Simulation summary

Hg4AsCl4 (space group C2/m) by r2SCAN+rVV10 => net magnetization 0.00 Bohr magnetons per atom
La5B2N6 (space group C2/m) by r2SCAN meta-GGA => net magnetization 0.00 Bohr magnetons per atom
TaMn (space group P4/nmm) by r2SCAN meta-GGA => net magnetization 0.00 Bohr magnetons per atom
HfSCl (space group Pmmn) by r2SCAN+rVV10 => net magnetization 0.00 Bohr magnetons per atom
KTlZnCl4 (space group P21/m) by r2SCAN+rVV10 => net magnetization 0.00 Bohr magnetons per atom
Th12Co6Zn (space group Im-3) by r2SCAN meta-GGA => net magnetization 0.00 Bohr magnetons per atom
Cs2NaVO4 (space group P21/m) by DFT (PBE) => net magnetization 0.00 Bohr magnetons per atom
MnCoSn (space group P63/mmc) by r2SCAN meta-GGA => net magnetization 1.51 Bohr magnetons per atom; vs experiment: saturation moment per atom 0.7 μB (Ni2In type)
NaCeSe2 (space group R-3m) by DFT (PBE) => net magnetization 0.25 Bohr magnetons per atom
FeNiB (space group P4/mbm) by r2SCAN meta-GGA => net magnetization 0.88 Bohr magnetons per atom
La3Pr2Au4 (space group P63/mcm) by r2SCAN meta-GGA (remark: 4f moments left out) => net magnetization 0.00 Bohr magnetons per atom
LuSbO4 (space group Cmmm) by DFT (PBE) => net magnetization 0.00 Bohr magnetons per atom